Calculated properties

Task: estimate the DFT (r2SCAN) result for Hf6Se2S (P-3m1, #164).
Answer: mean atomic volume 20.3 Å3/atom

Task: estimate the r2SCAN+rVV10 result for the (11-20) surface of In2Ge3SiS2 (P3m1).
Answer: E_surf 1.05 J m-2

Q: What does r2SCAN+U give for FeCaO3 (Pnma, #62)?
A: The mean atomic volume is 10.7 Å3/atom.

Task: estimate the r2SCAN+rVV10 result for a (10-13) slab of W2In3Se7 (P-6, #174) (remark: may be polar).
Answer: E_surf 0.72 J m-2